When TiGa2ZnO6 (R-3m, rhombohedral) is calculated with r²SCAN, the density is 4.88 g/cm³, the energy above competing phases is 181 meV/atom and the cohesive energy is 5.11 eV/atom.
We ran r²SCAN on ZnAu6Mn (C2/m, monoclinic) and found that its density is 16.08 g/cm³, its energy above competing phases is 12 meV/atom, its cohesive energy is 3.34 eV/atom and its states at Fermi level is 0.27 per eV per atom.
We ran r²SCAN on LuSc2V3Ge3 (Immm) and found that its density is 6.43 g/cm³, its energy above competing phases is 3 meV/atom, its cohesive energy is 4.92 eV/atom and its states at Fermi level is 0.41 per eV per atom.
We ran r²SCAN on Pd2NiSe (Cmcm, orthorhombic) and found that its density is 9.73 g/cm³, its energy above competing phases is 83 meV/atom, its cohesive energy is 3.97 eV/atom and its states at Fermi level is 0.47 per eV per atom.
We ran r²SCAN on CaB2TeO6 (P1, triclinic) and found that its density is 3.74 g/cm³, its energy above competing phases is 76 meV/atom and its cohesive energy is 5.69 eV/atom.
We ran r²SCAN on Co16VLa2 (R3m, rhombohedral) and found that its density is 8.39 g/cm³, its energy above competing phases is 42 meV/atom, its cohesive energy is 4.63 eV/atom and its states at Fermi level is 0.97 per eV per atom.
When MgSrPF (Pnma, orthorhombic) is calculated with r²SCAN, the density is 3.20 g/cm³, the energy above competing phases is 143 meV/atom and the cohesive energy is 4.11 eV/atom.
When CoRuO5B (P21/c, monoclinic) is calculated with r²SCAN+U, the density is 5.38 g/cm³ and the energy above competing phases is 35 meV/atom.
We ran r²SCAN+rVV10 on Mn2Nb (I4/mmm, tetragonal) and found that its density is 7.32 g/cm³, its cohesive energy is 4.58 eV/atom and its states at Fermi level is 0.482 per eV per atom.
We ran r²SCAN on SiTe4 (P-4, tetragonal) and found that its density is 4.86 g/cm³, its energy above competing phases is 97 meV/atom and its cohesive energy is 2.72 eV/atom.
When Cu5Ag4O10 (P2/m, monoclinic) is calculated with r²SCAN, the density is 6.32 g/cm³, the energy above competing phases is 46 meV/atom, the cohesive energy is 3.59 eV/atom and the states at Fermi level is 0.42 per eV per atom.
When TiPdO3 (R-3, rhombohedral) is calculated with r²SCAN+U, the density is 5.92 g/cm³ and the energy above competing phases is 215 meV/atom.